Calculated properties

LAK on r2SCAN geometries run on amorphous InGaZnO4 generated with a cooling rate of 270 K/ps, Zn atom (bonded to 4 O at 1.93 to 2.00 Å), pristine, quenched model 4 (remark: such values missed their lab check; a learned potential made the glass) finished: ⁶⁷Zn quadrupolar coupling constant C_Q = 32.7 MHz